Simulation summary

PBEsol predicts that ZrTa₂GaC₂ [P6₃mc, no. 186] (remark: without LO-TO splitting) has a highest-frequency Γ mode without LO–TO splitting of 653 cm⁻¹.
r2SCAN predicts that GaAlNP [P3m1, no. 156] (remark: without LO-TO splitting) has a highest-frequency Γ mode without LO–TO splitting of 735 cm⁻¹.
HSE06 predicts that hexagonal WC [P6̄m2, no. 187] (shear strain of +6.75% between the [0001] and [112̄0] directions) (remark: without LO-TO splitting) has a highest-frequency Γ mode without LO–TO splitting of 706 cm⁻¹.
HSE12 gives KO₃ [P2₁, no. 4] (remark: doubtful: differences from other cells or methods may come from unequal k-meshes, smearings or other settings; without LO-TO splitting) a highest-frequency Γ mode without LO–TO splitting of 1170 cm⁻¹.
PBEsol predicts that In₂Al₂P₃As [R3m, no. 160] (remark: without LO-TO splitting) has a highest-frequency Γ mode without LO–TO splitting of 435 cm⁻¹.
r2SCAN gives LaScGa₂ [P4/mmm, no. 123] (uniaxial strain ∥ [001]: +1%, transverse dimensions constant) (remark: without LO-TO splitting) a highest-frequency Γ mode without LO–TO splitting of 199 cm⁻¹.
PBEsol gives SnO2 [P3221] (remark: without LO-TO splitting) a highest-frequency Γ mode without LO–TO splitting of 752 cm⁻¹. Experiment gives SnO2 (rutile, P42/mnm) a highest zone-centre phonon of 777 cm⁻¹ (single crystal, B2g mode).
optB88-vdW predicts that NiCu₂Zn [Fm3̄m, no. 225] (remark: without LO-TO splitting) has a highest-frequency Γ mode without LO–TO splitting of 237 cm⁻¹.
CHGNet 0.3.0 (machine-learned potential) gives stannite Cu2MnSnSe4 [I-42m] (remark: without LO-TO splitting) a highest-frequency Γ mode without LO–TO splitting of 192 cm⁻¹.
PET-OMat-S (machine-learned potential) gives Rh₂Pd₃ [I4/mmm, no. 139] (remark: without LO-TO splitting) a highest-frequency Γ mode without LO–TO splitting of 214 cm⁻¹.
r2SCAN gives CaMn₂P₂ [P3̄m1, no. 164] (uniaxial strain ∥ [0001]: +1.5%, transverse dimensions constant) (remark: without LO-TO splitting) a highest-frequency Γ mode without LO–TO splitting of 349 cm⁻¹.
MACE-MPA-0 (machine-learned potential) predicts that InAl₂BAs₄ [R3m, no. 160] (remark: without LO-TO splitting) has a highest-frequency Γ mode without LO–TO splitting of 451 cm⁻¹.
r2SCAN+D3(BJ) predicts that Sc₂B [P3̄m1, no. 164] (remark: without LO-TO splitting) has a highest-frequency Γ mode without LO–TO splitting of 508 cm⁻¹.
r2SCAN predicts that Cu3Rh4Ge2 [P-3m1] (remark: without LO-TO splitting) has a highest-frequency Γ mode without LO–TO splitting of 250 cm⁻¹.
BEEF-vdW gives MgSiPBi [I2₁2₁2₁, no. 24] (remark: without LO-TO splitting) a highest-frequency Γ mode without LO–TO splitting of 394 cm⁻¹.
PBEsol predicts that V₂PdN [P6₃/mmc, no. 194] (remark: without LO-TO splitting) has a highest-frequency Γ mode without LO–TO splitting of 661 cm⁻¹.